## wurtzite GaN (space group P63mc), oxygen interstitial defect (O_{i}), charge -1, spin 1/2, about Cs symmetry, nucleus: Ga with 1 O at 1.80 Å and 3 N at 1.93 to 1.94 Å, 3.13 Å from the atom with the most spin
HSE results
remark: this charge is never the stable one; the isotropic part lacks core polarization
principal value of A(⁶⁹Ga) closest to zero: -31.1 MHz
intermediate-magnitude principal value of the ⁶⁹Ga hyperfine tensor: -33.5 MHz
principal value of A(⁶⁹Ga) with the greatest magnitude: -36.6 MHz

## InGaZnO4 (space group P2/m), magnesium-on-zinc substitution paired with antisite zinc on the gallium sublattice (Mg_{Zn}–Zn_{Ga}), Ga and Zn ordered in rows, charge 0, spin 1/2, about C1 symmetry, nucleus: Ga with 5 O at 1.88 to 2.00 Å, 1.94 Å from the atom with the most spin
HSE results
remark: the isotropic part lacks core polarization
principal value of A(⁶⁹Ga) closest to zero: -64.7 MHz
intermediate-magnitude principal value of the ⁶⁹Ga hyperfine tensor: -67.1 MHz
principal value of A(⁶⁹Ga) with the greatest magnitude: -69.0 MHz

## β-Ga2O3 (space group C2/m), germanium-on-gallium substitution paired with a gallium vacancy (Ge_{Ga}–V_{Ga}), charge 0, spin 1, on the Ga site with 4 O at a mean 1.84 Å and the Ga site with 4 O at a mean 1.84 Å, about C2h symmetry, nucleus: Ga with 4 O at 1.83 to 1.86 Å, 4.28 Å from the atom with the most spin, mean of 2 alike
HSE results
remark: the isotropic part lacks core polarization
principal value of A(⁶⁹Ga) closest to zero: -1.68 MHz
intermediate-magnitude principal value of the ⁶⁹Ga hyperfine tensor: -2.09 MHz
principal value of A(⁶⁹Ga) with the greatest magnitude: -2.20 MHz

## zinc-blende GaAs (space group F-43m), interstitial C, charge +1, spin 1/2, about C2v symmetry, nucleus: Ga with 4 As at 2.44 to 2.45 Å, 6.21 Å from the atom with the most spin, mean of 2 alike
HSE results
remark: the isotropic part lacks core polarization
principal value of A(⁶⁹Ga) closest to zero: 10.0 MHz
intermediate-magnitude principal value of the ⁶⁹Ga hyperfine tensor: 10.1 MHz
principal value of A(⁶⁹Ga) with the greatest magnitude: 11.3 MHz

## ordered Hf0.5Zr0.5O2 (space group Pc), gallium-on-hafnium substitution (Ga_{Hf}), polar orthorhombic phase, Hf and Zr in alternate (001) planes, charge 0, spin 1/2, about C1 symmetry, nucleus: Ga with 6 O at 1.98 to 2.05 Å, part of the defect, 2.03 Å from the atom with the most spin
HSE results
remark: a lower, rearranged state exists; the isotropic part lacks core polarization
principal value of A(⁶⁹Ga) closest to zero: -75.3 MHz
intermediate-magnitude principal value of the ⁶⁹Ga hyperfine tensor: -77.0 MHz
principal value of A(⁶⁹Ga) with the greatest magnitude: -78.6 MHz

## β-Si3N4, gallium-on-silicon substitution (Ga_{Si}), charge 0, spin 1/2, about Cs symmetry, nucleus: Ga with 4 N at 1.85 to 1.95 Å, part of the defect, 1.95 Å from the atom with the most spin
HSE results
remark: the isotropic part lacks core polarization
principal value of A(⁶⁹Ga) closest to zero: -55.1 MHz
intermediate-magnitude principal value of the ⁶⁹Ga hyperfine tensor: -57.4 MHz
principal value of A(⁶⁹Ga) with the greatest magnitude: -61.8 MHz

## diamond cubic Si, substitutional gallium paired with substitutional indium (Ga_{Si}–In_{Si}), charge -1, spin 1/2, about C3v symmetry, nucleus: Ga with 3 Si at 2.36 to 2.37 Å and 1 In at 2.68 Å, part of the defect and with the most spin
HSE results
remark: the isotropic part lacks core polarization
principal value of A(⁶⁹Ga) closest to zero: -53.3 MHz
intermediate-magnitude principal value of the ⁶⁹Ga hyperfine tensor: -53.3 MHz
principal value of A(⁶⁹Ga) with the greatest magnitude: 198 MHz